DFT results

Task: estimate the r²SCAN+rVV10 result for HfNbTe4 (P-3m1).
Answer: magnitude of C_Q(Nb) 61.9 MHz and highest zero-field quadrupole resonance frequency of the Nb nuclei 10.3 MHz

Q: What does r²SCAN give for NaClO2 (C2/c)?
A: The magnitude of C_Q(Cl) is 103 MHz, the highest zero-field quadrupole resonance frequency of the Cl nuclei is 53.1 MHz, the electric field gradient V_zz at O is 24.5 ×10²¹ V/m², the electric field gradient asymmetry η at the oxygen nucleus is 0.41, the magnitude of C_Q(O) is 15.2 MHz and the highest zero-field quadrupole resonance frequency of the O nuclei is 4.42 MHz.

Task: estimate the r²SCAN result for RbKCeF6 (P-31c).
Answer: magnitude of C_Q(K) 2.49 MHz, highest zero-field quadrupole resonance frequency of the K nuclei 1.25 MHz, electric field gradient V_zz at Ce 13.4 ×10²¹ V/m², electric field gradient asymmetry η at the cerium nucleus 0.00, electric field gradient V_zz at F 2.30 ×10²¹ V/m² and electric field gradient asymmetry η at the fluorine nucleus 0.20

Task: estimate the r²SCAN result for orthorhombic YAgHfS4 (Imma).
Answer: magnitude of C_Q(Hf) 740 MHz and highest zero-field quadrupole resonance frequency of the Hf nuclei 158 MHz

Q: What does r²SCAN give for Cu3VTe3S (R3m)?
A: The magnitude of C_Q(V) is 1.88 MHz, the highest zero-field quadrupole resonance frequency of the V nuclei is 0.403 MHz, the electric field gradient V_zz at Te is -3.57 ×10²¹ V/m², the electric field gradient asymmetry η at the tellurium nucleus is 0.20, the electric field gradient V_zz at S is -3.60 ×10²¹ V/m² and the electric field gradient asymmetry η at the sulfur nucleus is 0.00.

Q: What does r²SCAN+rVV10 give for triclinic C4H8MgN2O8S (P-1)?
A: The magnitude of C_Q(S) is 37.1 MHz and the highest zero-field quadrupole resonance frequency of the S nuclei is 18.9 MHz.

Task: estimate the r²SCAN result for orthorhombic Hf2ZrSb (Cmcm).
Answer: magnitude of C_Q(Sb) 42.7 MHz and highest zero-field quadrupole resonance frequency of the Sb nuclei 12.8 MHz

Task: estimate the r²SCAN+rVV10 result for monoclinic V2MoTe6 (C2/m).
Answer: magnitude of C_Q(Mo) 4.63 MHz and highest zero-field quadrupole resonance frequency of the Mo nuclei 1.29 MHz

Q: What does r²SCAN give for monoclinic Sc2PdZn6 (C2/m)?
A: The magnitude of C_Q(Pd) is 27.0 MHz and the highest zero-field quadrupole resonance frequency of the Pd nuclei is 7.84 MHz.

Q: What does r²SCAN give for hexagonal EuCuP (P6_3/mmc)?
A: The magnitude of C_Q(Cu) is 49.7 MHz, the highest zero-field quadrupole resonance frequency of the Cu nuclei is 24.8 MHz, the electric field gradient V_zz at P is -1.84 ×10²¹ V/m² and the electric field gradient asymmetry η at the phosphorus nucleus is 0.00.

Q: What does r²SCAN+rVV10 give for orthorhombic CaAuScTe3 (Cmcm)?
A: The magnitude of C_Q(Sc) is 11.1 MHz and the highest zero-field quadrupole resonance frequency of the Sc nuclei is 2.30 MHz.

Q: What does r²SCAN give for tetragonal SrCu4AsP2 (P4/mmm)?
A: The magnitude of C_Q(Cu) is 2.27 MHz, the highest zero-field quadrupole resonance frequency of the Cu nuclei is 1.16 MHz, the electric field gradient V_zz at P is 8.89 ×10²¹ V/m² and the electric field gradient asymmetry η at the phosphorus nucleus is 0.00.

Q: What does r²SCAN give for orthorhombic BaHAsO4·H2O (Pbca)?
A: The magnitude of C_Q(As) is 77.3 MHz and the highest zero-field quadrupole resonance frequency of the As nuclei is 38.7 MHz.

Task: estimate the r²SCAN result for orthorhombic SmEuCuS3 (Pnma).
Answer: magnitude of C_Q(Cu) 5.24 MHz and highest zero-field quadrupole resonance frequency of the Cu nuclei 2.62 MHz

Q: What does r²SCAN give for Ca3Ni4Zn4 (I-43m)?
A: The magnitude of C_Q(Ni) is 5.81 MHz, the highest zero-field quadrupole resonance frequency of the Ni nuclei is 2.91 MHz, the electric field gradient V_zz at Zn is -7.64 ×10²¹ V/m², the electric field gradient asymmetry η at the zinc nucleus is 0.00, the magnitude of C_Q(Zn) is 22.5 MHz and the highest zero-field quadrupole resonance frequency of the Zn nuclei is 6.76 MHz.

Task: estimate the r²SCAN result for La5Pd2In (I4/mcm).
Answer: magnitude of C_Q(In) 48.8 MHz and highest zero-field quadrupole resonance frequency of the In nuclei 8.13 MHz

Q: What does r²SCAN+rVV10 give for monoclinic Ag3RuI2Cl6 (C2/m)?
A: The magnitude of C_Q(I) is 540 MHz and the highest zero-field quadrupole resonance frequency of the I nuclei is 147 MHz.

Task: estimate the r²SCAN result for hexagonal Ca2PtGa3 (P6_3/mmc).
Answer: magnitude of C_Q(Ga) 24.0 MHz and highest zero-field quadrupole resonance frequency of the Ga nuclei 12.3 MHz

Q: What does r²SCAN give for tetragonal CuInTeO6 (P4_2nm)?
A: The magnitude of C_Q(In) is 99.1 MHz, the highest zero-field quadrupole resonance frequency of the In nuclei is 16.3 MHz, the electric field gradient V_zz at Te is -2.74 ×10²¹ V/m² and the electric field gradient asymmetry η at the tellurium nucleus is 0.20.

Task: estimate the r²SCAN result for triclinic NaLaRu2O8 (P1).
Answer: magnitude of C_Q(La) 49.6 MHz and highest zero-field quadrupole resonance frequency of the La nuclei 10.5 MHz

Task: estimate the r²SCAN result for Li8GdO6 (R-3).
Answer: magnitude of C_Q(O) 0.646 MHz and highest zero-field quadrupole resonance frequency of the O nuclei 0.185 MHz

Q: What does r²SCAN give for hexagonal Mn2GeC (P6_3/mmc)?
A: The magnitude of C_Q(Ge) is 70.0 MHz, the highest zero-field quadrupole resonance frequency of the Ge nuclei is 11.7 MHz, the electric field gradient V_zz at C is 0.50 ×10²¹ V/m² and the electric field gradient asymmetry η at the carbon nucleus is 0.00.

Q: What does r²SCAN+rVV10 give for monoclinic C22H14Br2F4N6O2Zn (C2)?
A: The magnitude of C_Q(O) is 9.56 MHz, the highest zero-field quadrupole resonance frequency of the O nuclei is 2.86 MHz, the electric field gradient V_zz at Br is 24.2 ×10²¹ V/m², the electric field gradient asymmetry η at the bromine nucleus is 0.06, the magnitude of C_Q(Br) is 181 MHz and the highest zero-field quadrupole resonance frequency of the Br nuclei is 90.5 MHz.

Task: estimate the r²SCAN result for tetragonal SrHBr (P4/nmm).
Answer: magnitude of C_Q(H) 0.0013 MHz, highest zero-field quadrupole resonance frequency of the H nuclei 0.001 MHz, electric field gradient V_zz at Br -1.77 ×10²¹ V/m², electric field gradient asymmetry η at the bromine nucleus 0.00, magnitude of C_Q(Br) 13.2 MHz and highest zero-field quadrupole resonance frequency of the Br nuclei 6.62 MHz

Task: estimate the r²SCAN result for orthorhombic ZnAs.
Answer: magnitude of C_Q(As) 122 MHz and highest zero-field quadrupole resonance frequency of the As nuclei 61.9 MHz

Q: What does r²SCAN+rVV10 give for CsKTlCl3 (P21/m)?
A: The magnitude of C_Q(K) is 1.75 MHz, the highest zero-field quadrupole resonance frequency of the K nuclei is 0.900 MHz, the electric field gradient V_zz at Tl is 8.05 ×10²¹ V/m² and the electric field gradient asymmetry η at the thallium nucleus is 0.59.

Task: estimate the r²SCAN+U+rVV10 result for trigonal K2LiCoCl6 (P-3m1).
Answer: magnitude of C_Q(Li) 0.030 MHz, highest zero-field quadrupole resonance frequency of the Li nuclei 0.015 MHz, electric field gradient V_zz at Co 0.20 ×10²¹ V/m², electric field gradient asymmetry η at the cobalt nucleus 0.00, magnitude of C_Q(Co) 2.06 MHz and highest zero-field quadrupole resonance frequency of the Co nuclei 0.441 MHz

Task: estimate the r²SCAN result for tetragonal Ti4NiRu (P4/mmm).
Answer: magnitude of C_Q(Ru) 8.81 MHz and highest zero-field quadrupole resonance frequency of the Ru nuclei 2.64 MHz

Q: What does r²SCAN give for Na2TiO3 (C2/c)?
A: The magnitude of C_Q(Ti) is 17.9 MHz and the highest zero-field quadrupole resonance frequency of the Ti nuclei is 3.84 MHz.

Task: estimate the r²SCAN+rVV10 result for BaAu2GeSe2S2 (C2).
Answer: magnitude of C_Q(S) 20.9 MHz and highest zero-field quadrupole resonance frequency of the S nuclei 11.8 MHz

Task: estimate the r²SCAN result for TiRuSb (Pnma).
Answer: magnitude of C_Q(Ru) 45.1 MHz, highest zero-field quadrupole resonance frequency of the Ru nuclei 12.3 MHz, electric field gradient V_zz at Sb -2.76 ×10²¹ V/m², electric field gradient asymmetry η at the antimony nucleus 0.21, magnitude of C_Q(Sb) 36.2 MHz and highest zero-field quadrupole resonance frequency of the Sb nuclei 10.8 MHz

Q: What does r²SCAN+U give for rhombohedral NiRuF6 (R-3)?
A: The magnitude of C_Q(Ru) is 272 MHz, the highest zero-field quadrupole resonance frequency of the Ru nuclei is 81.6 MHz, the electric field gradient V_zz at F is 15.7 ×10²¹ V/m² and the electric field gradient asymmetry η at the fluorine nucleus is 0.08.